Simulation summary

Formula	Space group	Case	Functional	Remark	Result	experimental value
Hf3WAl8	Cm	neutral Hf-on-Al antisite (site 1 of 4), 36-atom cell	r2SCAN meta-GGA	-	density of states within about 0.4 eV of the Fermi level 0.461 states/eV per atom	-
Cr2TiZr2N5	R3m	-	HSE06 hybrid DFT	not the ground state	largest spin moment on one atom 2.371 μB	-
CuInTe2	Pmn21, no. 31	-	r2SCAN meta-GGA	-	formation energy -0.3 eV/atom	CuInTe2 (I-42d): formation enthalpy = -107.1 kJ/mol
LiGdO2	Pnma, no. 62	-	DFT (PBEsol)	-	largest spin moment on one atom 6.774 μB	-
MgZn5Se2Te4	P3m1, no. 156	V_Se^× center (site 2 of 2), relative to the pure elements, supercell of 36 atoms	PET-OMat-S (machine-learned potential)	-	formation energy 3.0 eV	-
MnPt4Co3Ni	Imm2, no. 44	-	r2SCAN meta-GGA	-	density of states within about 0.4 eV of the Fermi level 0.818 states/eV per atom; spin polarisation near the Fermi level -42.78 %; largest spin moment on one atom 3.818 μB; energy of mixing from MnPt4Ni4 and MnPt4Co4 in the I4/mmm structure -1.154 meV/atom	-
MgPbS2	R-3m	(11-20) surface, 9.7 Å film	HSE06 hybrid DFT	-	calculated smallest direct gap 1.320 eV	-
Fe13Ge3	Pm-3m, no. 221	Os_Fe center (site 2 of 4), sublattice concentration 1/26	PBEsol+DMFT	-	largest lasting moment of a d shell in the paramagnet 2.412 μB; largest instantaneous moment of a d shell 2.644 μB	-